crystal, space group, theory, remark, enthalpy of formation [eV per atom], measured
CaCu2Ag2, I4/mmm, DFT-r2SCAN, -, -0.05, -
BeAg2GeS4, I-4, DFT (LDA), doubtful: it includes the strain energy of another functional's geometry, -0.50, -
Na2LiSb, F-43m, vdW-DF-cx, -, -0.51, -
Tl2SeI4, I4/mmm, PET-OMAD-S (machine-learned potential), -, -0.46, -
ordered Hg0.2Zn0.8S0.8Te0.2, R3m, DFT-r2SCAN, -, -0.70, -
Cu4Si, Im-3m, DFT-r2SCAN, -, 0.25, -
Mg2SiO4, Fd-3m, DFT (LDA), doubtful: it includes the strain energy of another functional's geometry, -3.10, "formation enthalpy = -2133 kJ/mol (γ, 298 K)"
Sr2MnO2F2, I4/mmm, DFT-HSE06, not the ground state, -2.96, -
In2GaAlAs4, P-4m2, DFT-PBEsol, -, -0.26, -
ordered Ba0.5Ca0.5Zn0.5Cd0.5, F-43m, DFT-r2SCAN, -, -0.23, -
Zr2Zn2Sn, Cmmm, DFT-HSE06, -, -0.42, -
Hg3BeSeTe3, Pmm2, DFT-PBEsol, -, -0.19, -
ordered Ba0.5Sr0.5FeS3, Fm-3m, DFT-r2SCAN, doubtful, -1.06, -
CuAu-type NbIr, -, DFT-HSE06, -, -0.65, -
Zr6PtBi2, P-62m, OFR2, -, -0.58, -
ordered Mg0.5Zn0.5Se, Pmn21, DFT (LDA), -, -0.86, -
CaCdO2, R-3m, DFT-PBEsol, -, -2.08, -
AgZnInS3, Cm, rev-vdW-DF2, -, -0.61, -
Ca2CuN2, I4/mmm, PET-MAD-S 1.6 (machine-learned potential), -, -0.68, -
Zn2MnI6, P-31m, rVV10, -, -0.78, -
Ca2SiSe5, Cm, MS-B86bl, -, -1.05, -
AgCd2GaSe2S2, Fmm2, DFT-r2SCAN, -, -0.69, -
Ni2In2SnSb, P-4m2, DFT-PBEsol, -, -0.19, -
SrRuNiO6, P312, DFT-HSE06, -, -1.23, -